First-principles data

At the PET-OMat-S (machine-learned potential) level, CrVZrN<sub>3</sub> (chromium vanadium zirconium nitride) in P3m1, trigonal shows an incompressibility of 225 GPa.
According to SevenNet-l3i5 (machine-learned potential), SrHfSb (strontium hafnium antimonide) in I4/mmm, tetragonal has an incompressibility of 45 GPa.
At the MACE-MPA-0 (machine-learned potential) level, Y2CuAgSe4 in Pm shows an incompressibility of 57 GPa.
According to DFT (r2SCAN), V (vanadium) in Pm-3n, cubic has an incompressibility of 195 GPa. As measured, V (Im-3m) has a bulk modulus of 162 GPa.
At the DFT (r2SCAN) level, CuSn<sub>2</sub> intermetallic in Fm-3m, cubic (at the lattice parameters of IrSn<sub>2</sub>) shows an incompressibility of 83 GPa.
At the PET-OMat-S (machine-learned potential) level, Ru4Co2PdNi in Amm2 shows an incompressibility of 228 GPa.
At the DFT-PBEsol level, ScZr<sub>2</sub>As (scandium zirconium arsenide) in Cmcm, orthorhombic shows an incompressibility of 104 GPa.
At the DFT (r2SCAN) level, Mg3TaAu4 in P4/mmm (on the lattice of Mg3HfAu4) shows an incompressibility of 93 GPa.
According to PET-OMat-S (machine-learned potential), Al<sub>4</sub>Au<sub>2</sub>PtPdSr<sub>2</sub> in Amm2, orthorhombic has an incompressibility of 71 GPa.
According to DFT-PBEsol, ZrZn<sub>2</sub>Sb (zirconium zinc antimonide) in I-4m2, tetragonal has an incompressibility of 105 GPa.
At the rev-vdW-DF2 level, P<sub>2</sub>S<sub>2</sub>Se in R-3m, rhombohedral shows an incompressibility of 44 GPa.
At the DFT (r2SCAN) level, SrMg<sub>2</sub>Ag<sub>2</sub> intermetallic in I4/mmm, tetragonal shows an incompressibility of 43 GPa.
At the PET-OMat-S (machine-learned potential) level, LuFeSi in Cmcm shows an incompressibility of 116 GPa.
At the MACE-MPA-0 (machine-learned potential) level, Cs2YbBrCl3 in Cmme shows an incompressibility of 15 GPa.
According to GFN1-xTB (tight binding), CuAgZnBr<sub>4</sub> (copper silver zinc bromide) in P1, triclinic (ordered P1 structure with 67% unlike-atom pairs) has an incompressibility of 19 GPa.
At the DFT-PBEsol level, TiNb<sub>2</sub>Ga<sub>3</sub> intermetallic in Cmmm, orthorhombic shows an incompressibility of 152 GPa.